* S substituted for the threefold-coordinated N of a dangling bond backed by three Ga, near the Al2SiO5/GaN(0001) interface, interface 2 (Al2SiO5 on N-polar GaN(000-1)), 1.2 Å into the GaN: r2SCAN (remark: one site in one model; not checked against measurements) passivation reaction energy (negative if exothermic) exchanging atoms with orthorhombic S8 and N2 molecules (Fermi level at mid-gap of GaN) -1.64 eV